Q: What does HSE06 hybrid DFT give for a (1 0 0)-oriented orthorhombic KNH2SO3 surface (#57) (K termination above N, from the bulk band edges)?
A: The IP is 6.96 eV.

Q: What does HSE06 hybrid DFT give for a (0 1 0)-oriented triclinic Y6IrI10 surface (#2) (I termination above I and Y, from the bulk band edges)?
A: The IP is 4.23 eV.

Task: estimate the HSE06 hybrid DFT result for a (1 1 0)-oriented triclinic C18H12Dy2O14 surface (#2) (H (out of HO) termination above O (out of HO), a half layer of H, H (out of HO), O (out of HO) and 2 C, from the bulk band edges) (remark: 4f levels left out).
Answer: IP 7.68 eV

Task: estimate the HSE06 hybrid DFT result for the (0001) surface of ilmenite-type NiMnO3 (R-3) (ending in Ni over 3 O, from the bulk band edges).
Answer: IP 6.29 eV

Task: estimate the r2SCAN+rVV10 result for a (1 1 -2)-oriented monoclinic PdTe2O5 surface (#15) (O termination above O and O, from the bulk band edges).
Answer: IP 4.46 eV

Task: estimate the HSE06 hybrid DFT result for the (010) surface of SrNb8O14 (Pbam) (ending in half a plane of O over O, from the bulk band edges).
Answer: IP 6.19 eV

Task: estimate the r2SCAN meta-GGA result for a (1 0 2)-oriented tetragonal BaLa2MnS5 surface (#140) (La termination above S, from the bulk band edges).
Answer: IP 4.82 eV

Task: estimate the r2SCAN+rVV10 result for a (1 1 0)-oriented orthorhombic Ba3Sb2O surface (#55) (Ba termination above Ba and Sb, from the bulk band edges).
Answer: IP 2.77 eV

Task: estimate the HSE06 hybrid DFT result for a (1 1 0)-oriented cubic ordered Mg0.25Hg0.75Se surface (#215) (Hg2Se2 termination above MgHgSe2, from the bulk band edges).
Answer: IP 6.13 eV

Q: What does r2SCAN+U give for the (110) surface of MoSi2O6 (C2/c) (ending in O over MoO, from the bulk band edges)?
A: The IP is 5.63 eV.

Task: estimate the r2SCAN+U result for a (0 0 1)-oriented monoclinic V3O5 surface (#13) (a half layer of O termination above 2 O, 2 V, 2 O, 2 V, 2 O, 2 V, 2 O, 2 O, 2 O, 2 V and 2 O, from the bulk band edges).
Answer: IP 5.11 eV

Task: estimate the r2SCAN+rVV10 result for a (1 0 2)-oriented monoclinic VS3 surface (#11) (a half layer of S termination above S, V, S, S, a half layer of S and S, from the bulk band edges).
Answer: IP 4.93 eV

Task: estimate the HSE06 hybrid DFT result for a (0 0 1)-oriented tetragonal Tl5Se2I surface (#140) (a half layer of I termination above 2 Tl, from the bulk band edges).
Answer: IP 4.63 eV

Task: estimate the HSE06 hybrid DFT result for the (010) surface of CaAgF3 (Pnma) (ending in AgF over F, from the bulk band edges).
Answer: IP 7.49 eV

Q: What does r2SCAN+U give for the (100) surface of Sr2CrNbO6 (Fm-3m) (ending in CrNbO4 over Sr2O2, from the bulk band edges)?
A: The IP is 5.10 eV.

Task: estimate the r2SCAN+rVV10 result for the (101) surface of Bi2SeS2 (Immm) (ending in Bi over S, from the bulk band edges).
Answer: IP 4.92 eV

Q: What does r2SCAN meta-GGA give for a (0 1 0)-oriented orthorhombic Dy3GaS6 surface (#36) (2 S termination above S, from the bulk band edges) (remark: 4f levels left out)?
A: The IP is 7.16 eV.

Task: estimate the r2SCAN meta-GGA result for a (01-12)-oriented rhombohedral SrZn(CO3)2 surface (#148) (a half layer of O termination above C, O, a half layer of O and SrZn, from the bulk band edges).
Answer: IP 7.15 eV

Q: What does HSE06 hybrid DFT give for a (1 0 1)-oriented chalcopyrite BeSiN2 surface (#122) (a half layer of N termination above Be, N and Si, from the bulk band edges)?
A: The IP is 8.75 eV.

Task: estimate the HSE06 hybrid DFT result for the (11-1) surface of Zn2Si2As3P (C2) (ending in ZnSiAsP over ZnAs, from the bulk band edges).
Answer: IP 5.48 eV

Task: estimate the r2SCAN meta-GGA result for a (0 0 1)-oriented orthorhombic Ba2CaF6 surface (#71) (Ba termination above 2 F, from the bulk band edges).
Answer: IP 6.42 eV

Task: estimate the r2SCAN meta-GGA result for the (010) surface of Cu2CdSiS4 (Pmn21) (ending in 2 S over 2 Cu, from the bulk band edges).
Answer: IP 5.21 eV

Q: What does HSE06 hybrid DFT give for a (1 1 0)-oriented tetragonal ordered Mg0.5Hg0.25Cd0.25Se surface (#121) (Mg2Se2 termination above HgCdSe2, from the bulk band edges)?
A: The IP is 6.27 eV.

Task: estimate the HSE06 hybrid DFT result for a (2 0 -1)-oriented monoclinic Na(CH4ON2)Cl·H2O surface (#5) (H termination above O, H and H, from the bulk band edges).
Answer: IP 7.94 eV

Task: estimate the r2SCAN meta-GGA result for a (0 1 0)-oriented orthorhombic BaLaAlO4 surface (#19) (a half layer of La2O2 termination above BaO, pattern: 1 of 2 that end so, from the bulk band edges).
Answer: IP 4.32 eV

Task: estimate the HSE06 hybrid DFT result for a (0 1 0)-oriented orthorhombic Ba2TmInSe5 surface (#36) (Se termination above InSe, from the bulk band edges) (remark: 4f levels left out).
Answer: IP 6.26 eV

Task: estimate the r2SCAN+rVV10 result for a (1 0 0)-oriented monoclinic Ba3SnP3 surface (#14) (a half layer of Ba termination above P, from the bulk band edges).
Answer: IP 2.16 eV

Q: What does r2SCAN+U give for a (01-12)-oriented rhombohedral Bi3Mn2Sb3O14 surface (#166) (a half layer of Bi2Sb2 termination above O, from the bulk band edges)?
A: The IP is 4.13 eV.

Q: What does HSE06 hybrid DFT give for the (100) surface of Mg6HfS8 (Fm-3m) (ending in Mg4S4 over Mg2HfS4, from the bulk band edges)?
A: The IP is 6.09 eV.

Task: estimate the HSE06 hybrid DFT result for a (0001)-oriented trigonal ordered W0.25Mo0.75SeS surface (#156) (S termination above W, S and Se, from the bulk band edges).
Answer: IP 5.47 eV

Task: estimate the HSE06 hybrid DFT result for a (0 0 1)-oriented monoclinic Cs2NaMnF6 surface (#12) (a half layer of Na termination above Cs, from the bulk band edges).
Answer: IP 5.50 eV

Q: What does HSE06 hybrid DFT give for a (10-10)-oriented trigonal BaZnMnF6 surface (#149) (a half layer of BaF2 termination above Mn, from the bulk band edges)?
A: The IP is 6.53 eV.